cubic intermetallic Sc4RhAl (F-43m, cubic) by r2SCAN → electrons outside the atoms per formula unit 0.13
R-3m RbHoS2(0001) on R-3 CrGeTe3(0001) by r2SCAN+rVV10 with HSE06 band edges (remark: 4f levels left out; this method missed its lab check) → valence offset (film less substrate) 0.16 eV, conduction offset (film less substrate) 2.76 eV
orthorhombic intermetallic Sc2Co2In (Immm, orthorhombic) by r2SCAN+SOC → orbital moments (spins along a, Sc) -0.008 μB
monolayer W0.5Mo0.5Se2 stacked on monolayer BiITe by r2SCAN+rVV10 with HSE06 band edges → electron barrier from the lower sheet into the upper 1.054 eV
cubic cesium bismuth fluoride Cs2BiF6 (Fm-3m, cubic) by HSE06 → computed least direct gap 1.66 eV, computed band gap with spin-orbit coupling 1.48 eV
tetragonal SrMgSbF (P4/nmm, tetragonal) by r2SCAN with HSE06 band edges → p type limit above valence band -0.14 eV
Mg2Ir2Ge (C2/c) by r2SCAN → field gradient Vzz (Ir) -28.8 ×10²¹ V/m², field gradient's asymmetry (Ir) 0.31
orthorhombic intermetallic NbFeAl (Amm2, orthorhombic) by r2SCAN+SOC → magnetic anisotropy constant 0.072 MJ/m³, magnetic anisotropy energy 0.020 meV per magnetic atom, magnetic anisotropy field 0.70 T, magnetic hardness parameter 1.16, bound on the energy product 14 kJ/m³
orthorhombic lanthanum zinc germanide La2Zn3Ge (Pmm2, orthorhombic) by r2SCAN → field gradient Vzz (Ge) -5.39 ×10²¹ V/m², field gradient's asymmetry (Ge) 0.00, quadrupole coupling size (Ge) 25.6 MHz, highest NQR line (Ge) 4.26 MHz
orthorhombic intermetallic VRhIrPt (Pmmm, orthorhombic), 193Ir Mössbauer resonance by r2SCAN → quadrupole splitting (Ir) -0.87 mm/s, field gradient Vzz (Ir) -5.62 ×10²¹ V/m², field gradient's asymmetry (Ir) 0.23
triclinic Ca2TiSnSi2O10 (P-1, triclinic), La_Ca center, in the growth that favours it most by r2SCAN with HSE06 band edges (remark: further charges may be stable) → formation energy with Fermi level at valence band top (charge 0) 0.72 eV
orthorhombic calcium gallium antimonide Ca5Ga2Sb6 (Pbam, orthorhombic) by HSE06+SOC → undoped Seebeck coefficient (c, 300 K) -35 μV/K
Nb5MnRu10B4 (P4/m) by r2SCAN+SOC → orbital moments (spins along c, Mn) 0.021 μB, orbital moments (spins along a, Mn) 0.021 μB
Y6RhS4 (Cmcm) by r2SCAN → field gradient Vzz (Rh) -13.1 ×10²¹ V/m², field gradient's asymmetry (Rh) 0.57
BaAu2Br8 (I422), 197Au Mössbauer spectrum by r2SCAN+rVV10 → quadrupole splitting (Au) -0.12 mm/s, field gradient Vzz (Au) -0.98 ×10²¹ V/m², field gradient's asymmetry (Au) 0.82
hexagonal silver cadmium zirconium fluoride AgCd3Zr3F20 (P63/m, hexagonal) by r2SCAN shifted to the HSE06 gap → Abbe number 3.6
tetragonal intermetallic Ir2AuBe3 (P4/mmm, tetragonal) by r2SCAN → quadrupole coupling size (Au) 307 MHz, highest NQR line (Au) 154 MHz
orthorhombic intermetallic Nb5Ga13 (Cmmm, orthorhombic) by r2SCAN+SOC (remark: The undoped crystal's own electrons and holes change the coefficient by 10 μV/K or more up to 10²¹ per cm³ at 300 K, up to 10²¹ at 600 K and up to 10²¹ at 900 K, and the second set's often at heavier doping and lower temperature too. Those values hang on the overlap, and on giving electrons and holes the same relaxation time. HSE06 gives these bands no gap) → undoped conductivity over relaxation time (c, 300 K) 230 ×10¹⁸ per Ω m s, undoped conductivity over relaxation time (c, 600 K) 230 ×10¹⁸ per Ω m s, undoped conductivity over relaxation time (c, 900 K) 230 ×10¹⁸ per Ω m s
monoclinic Sr4Ca4Mn7TiO24 (Cm, monoclinic) by r2SCAN → mean field temperature 160 K, Curie Weiss temperature -252 K
hexagonal intermetallic Hf3Zr3IrBi2 (P-62m, hexagonal), 193Ir Mössbauer resonance by r2SCAN → quadrupole splitting (Ir) 6.03 mm/s, field gradient Vzz (Ir) 39.1 ×10²¹ V/m², field gradient's asymmetry (Ir) 0.00
trigonal BaMnAsO6 (P312, trigonal) by r2SCAN+U → rms displacement along one axis at 0 K (Ba) 0.039 Å, rms displacement along one axis at 0 K (Mn) 0.039 Å, rms displacement along one axis at 0 K (As) 0.037 Å, rms displacement along one axis at 0 K (O) 0.058 Å
rhombohedral BaMg3(CO3)4 (R32, rhombohedral), Ba_Mg center, in the growth that favours it most by r2SCAN with HSE06 band edges (remark: further charges may be stable) → formation energy with Fermi level at valence band top (charge +1) 0.70 eV, formation energy with Fermi level at valence band top (charge 0) 2.03 eV
tetragonal barium nickel ruthenium silicide Ba2NiRuSi2 (P-4m2, tetragonal) by r2SCAN+rVV10 → resistivity times mean free path along worst axis 87.0 ×10⁻¹⁶ Ω m²
hexagonal intermetallic Ti3Ir2In3 (P-62m, hexagonal) by r2SCAN → quadrupole coupling size (Ir) 218 MHz, highest NQR line (Ir) 109 MHz